Computed values

| formula | space group | theory | V/N [Å³/atom] |
|---|---|---|---|
| SrCoCl4 | I41/a, No. 88 | r2SCAN+U+rVV10 | 25.0 |
| HfZr2P2 | P4/mbm | DFT (r2SCAN) | 17.7 |
| TiPd6Sb | P4/mmm, No. 123 | DFT (r2SCAN) | 15.5 |
| NbPd2Au | Pm, No. 6 | DFT (r2SCAN) | 15.9 |
| Fr2TiF5 | Pmmm, No. 47 | r2SCAN+U | 23.7 |
| PbGaPuO5 | C2/c, No. 15 | r2SCAN+U | 15.3 |
| Sc3Pd2Zn7 | R-3m, No. 166 | DFT (r2SCAN) | 16.3 |
| Y5Cu | C2/m | DFT (r2SCAN) | 29.3 |
| Hf2AlSi2 | Immm | DFT (r2SCAN) | 16.6 |
| CoIr4Al5 | P4/mmm | DFT (r2SCAN) | 13.0 |
| YHf2Zn6 | P6/mmm, No. 191 | DFT (r2SCAN) | 17.4 |
| LiAgSc2Se4 | P2/m | DFT (r2SCAN) | 21.5 |
| Tl2GeTe3O12 | R-3m, No. 166 | DFT (r2SCAN) | 13.9 |
| Au4In2AlSn3 | P3m1, No. 156 | DFT (r2SCAN) | 22.8 |
| BaPt2In2 | C2/c, No. 15 | DFT (r2SCAN) | 25.8 |
| Pd8Ga2Sb | C2/m | DFT (r2SCAN) | 15.5 |
| C14H28CuN2O12S2 | P-1, No. 2 | r2SCAN+rVV10 | 9.1 |
| HfPtGa | P-62c, No. 190 | DFT (r2SCAN) | 17.2 |
| CaY2IrO6 | P21/c | DFT (r2SCAN) | 12.6 |
| HfCrGe | I4/mmm | DFT (r2SCAN) | 16.8 |
| RbCuHgF6 | Imma, No. 74 | DFT (r2SCAN) | 15.4 |
| RhGa4Al | I4/mcm, No. 140 | DFT (r2SCAN) | 16.5 |
| RbNiRhF6 | P312, No. 149 | r2SCAN+U | 16.6 |
| Li2V2O5F2 | Cc, No. 9 | DFT (r2SCAN) | 11.3 |